First-principles data

RPBE on rescaled r²SCAN geometries run on one hydrogen atom introduced into the amorphous TaN structure, in one cell, at the highest saddle of the easiest endless path, with nearby atoms N 1.31, Ta 1.90, Ta 2.38 Å away, without zero-point energy (remark: not checked against measurements; for H in metallic glasses such barriers are mostly above the measured ones; a learned potential made the glass) finished: activation energy for permeation per atom relative to H2 gas = 1.40 eV, activation energy for diffusion = 1.72 eV
optB88-vdW//r²SCAN+rVV10 run on amorphous Al2O3 with 7.2 OH per nm², reaction tBuCOOH → O2CtBu* + H* (by O-H scission; tBuCOOH = pivalic acid), 1.11 nm² cell (remark: r2SCAN+rVV10 missed its lab check on barriers; one patch of a glass that a learned potential made; the slab has a lower form) finished: apparent activation energy relative to the separated reactants = -1.23 eV
DD-PBE0 run on an interstitial O2 molecule in amorphous In-Ga-Zn oxide (In:Ga:Zn = 5:1:6), at a site beside a void where it rests at charge 0 as a triplet O2 molecule, with O bonded to no metal, and O bonded to In at 2.60 Å (remark: a learned potential made the glass; not checked against measurements, and a related check on crystals missed; one site in one model) finished: U_eff = 0.48 eV
ωB97M-V//r²SCAN+rVV10 with a CCSD(T) cluster correction run on Si(100)-(2×1), with one H on each dimer atom, etch step (*Ge)2(*SiH)SiF + HF(g) → (*Ge)(*SiH)SiF2 + *GeH (HF breaking the Si-Ge back bond; Ge in place of two of the site's Si neighbours), 1.18 nm² cell (remark: not checked against measurements) finished: reactant adsorption energy before reaction (negative means binding) = -0.33 eV, reaction energy referenced to the separated reactants = -0.64 eV
ωB97X-D3(BJ) run on homogeneous gas reaction in which PtCl2(CO)2 and SiH2I2 swap ligands to yield PtClI(CO)2 and SiH2ClI finished: Δ‡S at 298 K and 1 bar (singlet PES, referenced to separated reactants) = -177.6 J/(mol K), ΔZPVE from the separated reactants to the singlet TS = 1.1 kJ mol⁻¹
DFT-HSE06 run on wurtzite GaN in P63mc, interstitial O (remark: a lower state may be missing; this method missed its lab check on levels) finished: free-to-bound emission linewidth at 300 K (electron capture in charge state +1) = 0.67 eV
DFT-r2SCAN run on D019 WIr3 in P63/mmc, #194, relaxed using the r2SCAN functional finished: average Fermi velocity = 5.43 ×10⁵ m/s
r²SCAN+rVV10 run on lone molybdenum atom on a free-standing one-layer 1H-MoS2 membrane with a small pore of two neighbouring missing S columns, at the transition state for crossing the sheet (remark: a lower path may be missing) finished: vertical distance from the sheet midplane = 1.06 Å, Mo Bader charge = 0.52 e, Hirshfeld atomic spin moment, Mo = 0.00 μ_B, net magnetic moment (spin) = 0 μ_B, shortest Mo–Mo interatomic distance = 2.40 Å, d_min(Mo–S) = 2.52 Å